Simulation summary

crystal & space group & case & functional & remark & result \\
\hline
clean InN(0001) 2x2, In adatom model & - & neutral Be atom on In's site, surface supercell of 1.30 nm² & rev-vdW-DF2//r2SCAN+rVV10 & r2SCAN+rVV10 missed its lab check; includes a rearrangement of the surface; its electronic state is in doubt; the polar slab has an unscreened field; the reference's carrier lies at the surface, so it depends on that one's depth & ΔE_seg from layer 5 to an adatom position (negative values favour segregation) 1.24 eV \\
layered hexagonal phase of Zn₀.₆₇Mg₀.₃₃O with yttrium on 12.5% of the cation sites and a compensating cation-vacancy concentration of 6.25% of those sites, constrained to stay flat & - & unstressed, disorder represented by a single Zn₂₃Mg₁₆Y₆O₄₈ quasirandom cell & r2SCAN+rVV10 & - & volume per cation 23.49 Å^3; c-to-a ratio 1.259 \\
amorphous Ga2O3 & - & Ga atom (bonded to 4 O; 3.18 Å from the defect) at interstitial H (charge -1; as H on metal; nearest metals Ga at 1.7 Å, Ga at 1.8 Å, Ga at 2.6 Å, Ga at 2.9 Å and Ga at 3.2 Å) & r²SCAN & not checked against measurements; a learned potential made the glass; usually not the lowest form at this charge; without the cell's charged background, about 0.2 eV higher per unit of positive charge; with the core hole its sign may differ & initial-state contribution to the Ga 1s binding energy shift from the average over Ga atoms in the defect-free film -0.05 eV; defect-induced initial-state shift in the Ga 1s binding energy of the same atom 0.15 eV \\
(2×2)-O/Ir(111) (¼ ML, fcc hollow) after adsorption of 11.8 F per nm² & - & reaction F(g) → F(surface), cell area 1.02 nm² & r2SCAN+rVV10 & this method missed its lab check; a rebuilt layer, which a real surface needn't reach; r2SCAN+rVV10's magnetism here may be an artefact & cumulative average reaction energy up to this coverage, starting from zero -3.17 eV \\
GaN & P63mc & recoiling N atom, wurtzite structure, bonded to 4 Ga, 192-atom cell at 0 K, kicked about 3° off [000-1], 3° from pointing at a bonded neighbour, on a line that passes 0.1 Å from the Ga atom 1.9 Å ahead, one trajectory after a recoil of 74 eV & r2SCAN molecular dynamics & the pseudopotentials are a few % off in the closest collision & potential energy relative to the perfect crystal at 293.17 fs 35.46 eV; potential energy relative to the perfect crystal at 437.86 fs 25.63 eV; potential energy relative to the perfect crystal at 657.65 fs 19.32 eV \\
MFM capacitor at 0 V (ferroelectric: Pca21 Hf₀.₅Zr₀.₅O₂ (111), both electrodes: Ir (111)) & - & 6 cation planes thick, ordered alloy, fcc Ir strained to fit the film, abrupt single-domain model, polarization counted from cubic fluorite, polarized from bottom to top, with one O vacancy just under cation plane 6 from the bottom (by its place in the cubic fluorite), on a site that is threefold in the bulk, one per 45 Å², neutral cell, planes counted from the interface that the polarization points away from & r2SCAN+rVV10 & not checked against measurements; the vacancy moved to another sort of site, and these values are for that one & defect-induced band shift in cation layer 1 with respect to the Fermi level -0.04 eV; defect-induced band shift in cation layer 2 with respect to the Fermi level -0.07 eV; defect-induced band shift in cation layer 3 with respect to the Fermi level -0.10 eV; defect-induced band shift in cation layer 4 with respect to the Fermi level -0.12 eV; defect-induced band shift in cation layer 5 with respect to the Fermi level -0.12 eV; defect-induced band shift in cation layer 6 with respect to the Fermi level -0.05 eV \\
AlN & - & Re_Al, M_tot = 0 μ_B at q = 0, M_tot = 1 μ_B at q = -1, metastable state at q = -1 & DD-r2SCAN & - & charge-state transition level (0/−1) referenced to the VBM 5.09 eV; charge-state transition level (0/−1) under the CBM 1.56 eV \\
amorphous InGaZnO_x (In/Ga/Zn molar ratio 10/1/1) & - & 105 O atoms, undefected host, quenched structure no. 6 & LAK on r2SCAN geometries & such values missed their lab check; a learned potential made the glass & mean abs(C_Q) of O-17 over all sites 2.85 MHz; magnitude of the ¹⁷O quadrupole coupling constant C_Q averaged over the 36 atoms with 3 metal nearest neighbors 3.95 MHz; magnitude of the ¹⁷O quadrupole coupling constant C_Q averaged over the 69 atoms with 4 metal nearest neighbors 2.28 MHz \\